With PBEsol on r2SCAN+rVV10 geometries, we obtain for a B1-MgO/B1-ZnO (111) superlattice (2 and 1 cation planes in turn, stress-free, space group P-3m1, pseudocubic axes a ≤ b ≤ c) (remark: not checked against measurements) a mean Mg Born charge Z* parallel to a of 2.06 e, a mean Mg BEC along b of 2.06 e, a mean Z*cc(Mg) of 2.06 e, a mean Zn Born charge Z* parallel to a of 2.16 e, a mean Zn BEC along b of 2.16 e and a mean Z*cc(Zn) of 2.16 e.

With PBEsol on r2SCAN+rVV10 geometries, we obtain for rock-salt MgO with 1 Li in place of Mg and 1 F in place of O in a 16 f.u. cell (lowest arrangement found, stress-free, space group I4mm, pseudocubic axes a ≤ b ≤ c) (remark: not checked against measurements) a mean Mg Born charge Z* parallel to a of 1.96 e, a mean Mg BEC along b of 1.95 e, a mean Z*cc(Mg) of 1.95 e, a mean Li Born charge Z* parallel to a of 0.98 e, a mean Li BEC along b of 1.10 e and a mean Z*cc(Li) of 1.10 e.